First-principles data

* TlCuTc2O8 (C2/m): r2SCAN elastic constant (C46) 2.9 GPa
* Ba5Sm8Mn4O21 (I4/m): r²SCAN+U elastic constant (C16) 5.0 GPa
* Y2PtCu (Pmn21): r2SCAN elastic constant (C11) 134 GPa, elastic constant (C12) 75.6 GPa, elastic constant (C13) 81.9 GPa, elastic constant (C22) 118 GPa, elastic constant (C23) 68.4 GPa, elastic constant (C33) 132 GPa
* CaV2B6 (Immm): r2SCAN elastic constant (C11) 464 GPa, elastic constant (C12) 88.6 GPa, elastic constant (C13) 71.2 GPa, elastic constant (C22) 354 GPa, elastic constant (C23) 156 GPa, elastic constant (C33) 424 GPa
* Sc2SnAs (Cmcm): r2SCAN elastic constant (C44) 29.9 GPa, elastic constant (C55) 77.5 GPa, elastic constant (C66) 41.4 GPa
* Sc6PdAs2S3 (C2/m): r2SCAN elastic constant (C46) -10.6 GPa
* CsTlBr4 (P212121): r²SCAN+rVV10 elastic constant (C44) 5.2 GPa, elastic constant (C55) 4.7 GPa, elastic constant (C66) 4.3 GPa
* SrScO(AsO4) (C2/c): r2SCAN elastic constant (C11) 157 GPa, elastic constant (C12) 54.8 GPa, elastic constant (C13) 44.0 GPa, elastic constant (C22) 230 GPa, elastic constant (C23) 70.9 GPa, elastic constant (C33) 171 GPa
* NiPdSi (P-62m): r2SCAN elastic constant (C11) 286 GPa, elastic constant (C12) 156 GPa, elastic constant (C13) 181 GPa, elastic constant (C33) 243 GPa, elastic constant (C44) 111 GPa
* HoOsB2 (Pnma): r2SCAN elastic constant (C11) 381 GPa, elastic constant (C12) 92.4 GPa, elastic constant (C13) 141 GPa, elastic constant (C22) 439 GPa, elastic constant (C23) 164 GPa, elastic constant (C33) 389 GPa
* Ca2CoPdO5 (Cmc21): r²SCAN+U elastic constant (C44) 69.4 GPa, elastic constant (C55) 55.0 GPa, elastic constant (C66) 56.9 GPa
* SrScPuO6 (P-31c): r2SCAN elastic constant (C11) 186 GPa, elastic constant (C12) 105 GPa, elastic constant (C13) 53.5 GPa, elastic constant (C33) 83.4 GPa, elastic constant (C44) 40.1 GPa, elastic constant (C15) 13.5 GPa
* Pt2As2O7 (Fd-3m): r2SCAN elastic constant (C11) 343 GPa, elastic constant (C12) 141 GPa, elastic constant (C44) 101 GPa
* Fe(C4H4N8)(SCN)2·2H2O (P-1): r²SCAN+rVV10 elastic constant (C11) 44.5 GPa, elastic constant (C12) 17.0 GPa, elastic constant (C13) 28.1 GPa, elastic constant (C22) 41.4 GPa, elastic constant (C23) 50.7 GPa, elastic constant (C33) 86.7 GPa
* C4H12CoO9 (Cc): r²SCAN+U+rVV10 elastic constant (C44) 18.8 GPa, elastic constant (C55) 16.0 GPa, elastic constant (C66) 13.6 GPa, elastic constant (C15) -4.9 GPa, elastic constant (C25) 2.8 GPa, elastic constant (C35) -6.0 GPa
* Fe3O2(PO4)2 (P21/c): r²SCAN+U elastic constant (C11) 189 GPa, elastic constant (C12) 87.5 GPa, elastic constant (C13) 99.3 GPa, elastic constant (C22) 124 GPa, elastic constant (C23) 91.0 GPa, elastic constant (C33) 183 GPa